Simulation summary

| Formula | System | Method | Remark | Through-thickness electric field in the film (positive along P, negative against it) [MV/cm] |
|---|---|---|---|---|
| a shorted capacitor of polar (Pca21) Hf0.5Zr0.5O2 (001) between W(110) electrodes | 8 cation planes thick, ordered alloy, bcc W strained to fit the film, abrupt single-domain model, polarization counted from cubic fluorite, with Nb in place of the metal of the electrode's first plane at its top interface, polarized away from the top interface | r²SCAN+rVV10 | not checked against measurements | 4.9 |